{"formula": "P63mc GaN containing 2.7×10²¹ cm⁻³ of Pb_Ga substitutional defects (6.25% of Ga sites)", "case": "periodic array of neutral dopants, at the undoped r2SCAN lattice, site symmetry 3m", "xc": "r2SCAN meta-GGA", "remark": "not checked against measurements", "average bond length around Pb [angstrom]": 2.191, "length of the shortest bond to lead [angstrom]": 2.171, "length of the longest bond between lead and its nearest neighbours [angstrom]": 2.250, "off-centre displacement of lead [angstrom]": 0.08, "net magnetisation per impurity atom [μ_B]": 0.61, "mean nearest-neighbour distance at the substitution site in the pristine host [angstrom]": 1.948}